DFT results

RbKTl2Au4Te4 (C2/m) was studied in r²SCAN, where its mean K–neighbor distance (12 nearest neighbors) equals 3.735 Å and its mean Rb–neighbor distance (12 nearest neighbors) equals 3.745 Å.